Rh$_2$Cu$_3$ [R$\bar{3}$m, no. 166], in the unit cell of Au$_2$Cu$_3$ by HSE => net spin moment 0.48 μB per atom
Zr2Co2Cu [Immm] by GGA-PBEsol => frequency of the lowest Γ-point optical mode (negative values denote imaginary frequencies) 130.6 cm-1
Rb$_2$Na$_2$HfTe$_4$ [C222, no. 21] by GGA-PBEsol => hole conductivity effective mass (directional harmonic mean) 0.831 m_0
Fe$_2$CoNi$_3$ [P2/m, no. 10] by HSE (remark: doubtful: the cell isn't fully relaxed) => mean density of states in a window of roughly ±0.2 eV centred on E$_F$ 0.347 states/eV per atom, degree of spin polarisation around E$_F$ -41.82 %, largest on-site spin moment 3.360 μB
MgLaPd$_2$Ge$_2$ [P$\bar{3}$m1, no. 164] by BLYP => V/N 20.9 Å^3/atom
NiSnO3 [R-3] by GGA-PBEsol => V/N 11.0 Å^3/atom
TlMgAlCl$_6$ [P312, no. 149] by GGA-PBEsol => V/N 26.7 Å^3/atom
Ti4PtZn [Cmmm] by HSE => E$_f$ -0.48 eV per atom